Calculated properties

Within r²SCAN+D4, TiTe5 [Cmcm, #63] is found to have a bandwidth of hyperbolic dispersion of 0.00 eV, a metric chroma (C*) of 1, a lightness in CIE L*a*b* colour space of 72, a redness (a*) of -1, a CIELAB yellow-blue coordinate b* of 1 and an α_sol (flat surface) of 51 %.
La4SnBi2 [I-42d] was studied in r²SCAN+rVV10, where its bandwidth of hyperbolic dispersion equals 0.00 eV, its metric chroma (C*) equals 5, its lightness in CIE L*a*b* colour space equals 68.4, its redness (a*) equals -3, its CIELAB yellow-blue coordinate b* equals -4 and its lowest of the three principal plasma energies equals 1.40 eV.
TiS [P-6m2, #187] was studied in r²SCAN+rVV10, where its bandwidth of hyperbolic dispersion equals 0.00 eV, its metric chroma (C*) equals 1, its lightness in CIE L*a*b* colour space equals 75, its redness (a*) equals 0.00, its CIELAB yellow-blue coordinate b* equals -1 and its α_sol (flat surface) equals 50 %.
Hf2Ni3 [I4/mmm, #139] was studied in r²SCAN+rVV10, where its bandwidth of hyperbolic dispersion equals 0.00 eV, its metric chroma (C*) equals 4, its lightness in CIE L*a*b* colour space equals 73, its redness (a*) equals -4, its CIELAB yellow-blue coordinate b* equals 1 and its lowest of the three principal plasma energies equals 3.01 eV.